First-principles data

* PbS, sheet: DFT (LDA) theoretical band-gap energy 1.51 eV